AgBi3Na2S8Zr (C2/m) | B1WC (remark: doubtful: it includes the strain energy of another functional's geometry) | mixing energy relative to Ag3Bi3ZrS8 and Na3Bi3ZrS8 in the R-3m structure 5.996 meV/atom